Calculated properties

* trigonal In2Mg2Se5 (space group P-3m1, #164), N_Se, 2d position, fractional coordinates 1/3, 2/3, 0.82: r2SCAN+rVV10 with HSE06 band edges (remark: further charges may be stable) charge-state transition level (0/−1) referenced to the VBM 0.31 eV, charge-state transition level (0/−1) under the CBM 1.14 eV
* triclinic As2PtSi3 (space group P1, #1), S_As, 1a site (0.94, 0.56, 0.59), most favorable growth conditions for the defect: r2SCAN with HSE06 band edges (remark: further charges may be stable) midgap formation energy 0.66 eV
* wurtzite GaN (space group P63mc), Li on Ga's site next to Zn on Ga's site: hybrid DFT (HSE06) (remark: the host may rearrange around Li_Ga–Zn_Ga(+1); a lower state of Li_Ga–Zn_Ga(+1) may be missing; shallow levels aren't counted) highest thermodynamically stable charge state 1 e
* 3R-molybdenum ditelluride, F_Te, 3a site (0, 0, 0.25), most favorable growth conditions for the defect: r2SCAN+rVV10 with HSE06 band edges E_form at the VBM (q = +1) 1.10 eV, E_form at the VBM (q = 0) 1.88 eV, E_form at the VBM (q = -1) 3.10 eV
* HfNb3O6 (space group R-3), (10-11) surface, ending in O over O and HfNb: DFT (r2SCAN) vertical relaxation of surface oxygen (negative towards the centre of the slab) -0.05 Å
* cubic spinel zinc indate, V_O[0], oxygen-rich environment: DFT (r2SCAN) E_f (unrelaxed) 4.53 eV, change in total magnetic moment 0.0 μ_B
* gallium arsenide, (Sn_Ga–H_i) defect complex: DFT (r2SCAN) charge-state transition level (+2/0) referenced to the VBM 0.23 eV
* cubic F10KY3 (space group Fm-3m, #225), O_F, 32f (0.39, 0.39, 0.39), growth conditions giving the lowest defect formation energy: r2SCAN with HSE06 band edges E_form at the VBM (q = +3) -1.41 eV, E_form at the VBM (q = +2) -1.07 eV, E_form at the VBM (q = +1) 0.33 eV, E_form at the VBM (q = 0) 1.93 eV, E_form at the VBM (q = -1) 5.44 eV
* monoclinic InSe3Si (space group C2/m, #12), Cl_Se, Wyckoff position 4i (0.31, 0, 0.39), at the chemical potential limit that most favours the defect: r2SCAN+rVV10 with HSE06 band edges E_form at the VBM (q = +1) -0.08 eV, E_form at the VBM (q = -1) 2.05 eV
* monoclinic CuInSTe (space group Cc, #9), (110) surface, outermost layer Cu, subsurface S, from the bulk band edges: r2SCAN+rVV10 VBM depth below vacuum 5.29 eV
* tetragonal silicon diselenide (space group I-42d, #122), Ni_Si: r2SCAN+rVV10 with HSE06 band edges unpaired electron number in the q = 0 state 2, unpaired electron number in the q = -2 state 2
* trigonal lanthanum oxyselenide (space group P-3m1, #164), (0001) surface, outermost layer O, subsurface La: DFT (r2SCAN) mean in-plane tensile surface stress 3.4 N/m
* Co2TaGa (space group Fm-3m), (111) surface, ending in Ga over Co: DFT (r2SCAN) work function φ 4.64 eV
* half-Heusler HfRuSb, (110) surface, outermost layer HfRuSb, subsurface HfRuSb: DFT (r2SCAN) vertical relaxation of surface hafnium (negative towards the centre of the slab) -0.17 Å, vertical relaxation of surface ruthenium (negative towards the centre of the slab) -0.08 Å, vertical relaxation of surface antimony (negative towards the centre of the slab) 0.04 Å
* tetragonal HoRh2Si2 (space group I4/mmm, #139), (001) surface, outermost layer a half-occupied layer of Ho, subsurface Si: DFT (r2SCAN) mean in-plane tensile surface stress 0.5 N/m
* cubic CuNiRhZn (space group F-43m, #216), V_Cu[0], copper-rich environment: DFT (r2SCAN) defect formation energy 0.29 eV
* CuAu-type NiPt, (100) surface, outermost layer a half-occupied layer of Ni, subsurface Pt: DFT (r2SCAN) sphere-integrated magnetisation of the outermost nickel atoms 1.09 μ_B, sphere-integrated magnetisation of the outermost platinum atoms 0.36 μ_B
* Sr4RhTaO8 (space group Cmmm), (021) surface, ending in half a plane of Rh over O: DFT (r2SCAN) surface energy 1.43 J/m²
* tetragonal calcium tungstate (space group I4_1/a, #88), Ca_W: DD-RSH-CAM (remark: further charges may be stable) charge-state transition level (+4/+2) referenced to the VBM 2.05 eV, charge-state transition level (+4/+2) under the CBM 5.29 eV, charge-state transition level (+2/+1) referenced to the VBM 2.50 eV, charge-state transition level (+2/+1) under the CBM 4.84 eV, charge-state transition level (+1/0) referenced to the VBM 2.95 eV, charge-state transition level (+1/0) under the CBM 4.39 eV
* CoRhMnSn (space group Fm-3m, #225), chemically disordered alloy: DFT (r2SCAN) average sphere-integrated spin moment magnitude per Co atom 1.35 μ_B, average sphere-integrated spin moment magnitude per Rh atom 0.29 μ_B, average sphere-integrated spin moment magnitude per Mn atom 3.70 μ_B
* rhombohedral Bi2S4Sr (space group R-3m, #166): r2SCAN+rVV10 ΔEf -0.99 eV atom⁻¹
* β-potassium chromate, (010) surface, outermost layer O, subsurface K2CrO2, from the bulk band edges: DFT (r2SCAN) electron affinity (EA) 3.51 eV
* cubic ordered Cd0.25Zn0.75Te (space group P-43m, #215), Nd_Cd: r2SCAN+rVV10 with HSE06 band edges number of unpaired non-4f electrons (q = +1) 0.00, number of unpaired non-4f electrons (q = 0) 1, number of unpaired non-4f electrons (q = -1) 0.00
* Bi2Fe0.5Al3.5O9 (space group Pbam, #55), chemically disordered alloy: r2SCAN+U ΔEf -2.60 eV atom⁻¹
* Zr1.875Rh1.125N4 (space group Pnma), random alloy: DFT (r2SCAN) average sphere-integrated spin moment magnitude per Rh atom 0.17 μ_B
* orthorhombic P6Sn2Sr5 (space group Pbam, #55), (100) surface, outermost layer a half-occupied layer of Sr, subsurface P: r2SCAN+rVV10 surface energy 0.68 J/m²
* orthorhombic Ca2FSb (space group Cmce, #64), (001) surface, outermost layer Sb, subsurface Ca, from the bulk band edges: hybrid DFT (HSE06) VBM depth below vacuum 4.20 eV
* Al4SiO8 (space group C2/m), P on Si's site: r2SCAN with HSE06 band edges charge-state transition level (+1/0) referenced to the VBM 4.87 eV, charge-state transition level (+1/0) under the CBM 1.76 eV, charge-state transition level (0/−1) referenced to the VBM 4.96 eV, charge-state transition level (0/−1) under the CBM 1.67 eV
* SnB4O7 (space group Pmn21), Sb on Sn's site: r2SCAN with HSE06 band edges (remark: further charges may be stable) charge-state transition level (+1/0) referenced to the VBM 3.24 eV, charge-state transition level (+1/0) under the CBM 1.55 eV, charge-state transition level (0/−1) referenced to the VBM 4.11 eV, charge-state transition level (0/−1) under the CBM 0.68 eV
* Zn(VxAl1−x)2O4 (x = 0.375) (space group I4_1/amd, #141), chemically disordered alloy: r2SCAN+U average V–O bond length 2.02 Å, average Al–O bond length 1.92 Å
* Ba4SrO5 (space group I4/m): DFT (r2SCAN) nearest-neighbour Sr–O distance 2.61 Å, nearest-neighbour Ba–O distance 2.72 Å
* monoclinic ordered Ga0.75Al0.25N (space group Cm, #8), V_Ga, 2a position with (x, y, z) = (0.25, 0, 0.58): r2SCAN with HSE06 band edges full width at half maximum of the emission band at 300 K for electron capture at charge 0 0.42 eV